Simulation summary

At the PBE level, YLuSi2O7 in No. 5 ((001) plane strained biaxially by -2.25%, remaining dimensions unchanged) shows a hole mass (harmonic mean over directions) of 2.671 m_e, an energy relative to the unstrained cell of 14.98 meV/atom and a mean in-plane stress, positive in tension of -8.168 GPa.

At the PBE level, MgSbF5 in P21/c (+1.6% biaxial strain in the (010) plane) (remark: doubtful) shows a hole mass (harmonic mean over directions) of 3.193 m_e.

At the PBE level, Al5Sb4As in No. 82 shows a hole mass (harmonic mean over directions) of 0.175 m_e.

Experimentally, unstrained Si (Fd-3m) has a hole mass of 0.537 m_e. According to SCC-DFTB (tight binding), hexagonal diamond Si in P63/mmc (+0.5% biaxial strain in the (10-10) plane) has a hole mass (harmonic mean over directions) of 0.202 m_e, an energy relative to the unstrained cell of 0.674 meV/atom and a mean in-plane stress, positive in tension of 1.054 GPa.

At the PBEsol level, CuAu-ordered AlInAs2 (+1.6% strain applied along the [110] axis) shows a hole mass (harmonic mean over directions) of 0.103 m_e, an energy relative to the unstrained cell of 1.196 meV/atom and a uniaxial stress, positive in tension of 0.977 GPa.

At the r2SCAN level, GaBP2 in No. 160 shows a hole mass (harmonic mean over directions) of 0.260 m_e.

At the LDA level, cubic CsO4Cl (+0.5% strain applied along the [110] axis) (remark: doubtful) shows a hole mass (harmonic mean over directions) of 2.631 m_e.

At the PBE level, GeHfO4 in Cmmm shows a hole mass (harmonic mean over directions) of 1.714 m_e, a shear modulus (Hill average) of 110.2 GPa, a Young's modulus (Hill average) of 281.0 GPa, a Poisson's ratio (Hill average) of 0.274 and a longitudinal speed of sound in a polycrystal of 6.768 km/s.

According to PBEsol, Cs2AgBiIBr5 in No. 107 (pressurized to 4 GPa) has a hole mass (harmonic mean over directions) of 0.266 m_e.

At the PBEsol+SOC level, a sheet of WSSe (+0.8% biaxial strain in its plane) shows a hole mass (harmonic mean over directions) of 0.365 m_e, an energy relative to the unstrained cell of 1.823 meV/atom and a mean in-plane stress, positive in tension of 1.291 N/m.

At the r2SCAN level, NaAuC2N2 in No. 148 (biaxially strained by +0.5% in the (0001) plane) (remark: doubtful) shows a hole mass (harmonic mean over directions) of 0.441 m_e.

At the r2SCAN level, Li2BiNbO6 in No. 225 (at the lattice parameters of Li2TaNbO6) (remark: doubtful) shows a hole mass (harmonic mean over directions) of 1.482 m_e.

At the PBE level, Zn4GeSiO8 in No. 82 (+4.5% strain applied along the [100] axis) (remark: doubtful) shows a hole mass (harmonic mean over directions) of 3.017 m_e.

At the revPBE level, SnSi4C5 in No. 160 shows a hole mass (harmonic mean over directions) of 0.612 m_e.

According to SCAN, polar orthorhombic hafnia in No. 29 (-0.8% strain applied along the [010] axis) has a hole mass (harmonic mean over directions) of 2.013 m_e.

At the r2SCAN level, orthorhombic La2TiO5 (biaxially strained by +2% in the (001) plane) shows a hole mass (harmonic mean over directions) of 2.599 m_e.